Calculated properties

formula  system  functional  remark  average ICOHP of the S-Rh bonds for added S coordinated to 4 Rh [eV]  ICOBI-derived mean bond order of S–Rh bonds formed by added S having 4 Rh in the first coordination shell
bare Rh(111) following sulfur adsorption, 16.1 × 10¹⁴ cm⁻² S added  0.75 nm² supercell  r²SCAN+rVV10  a rebuilt layer, which a real surface needn't reach; from a provisional projection; r2SCAN+rVV10's magnetism here may be an artefact  -2.77  0.43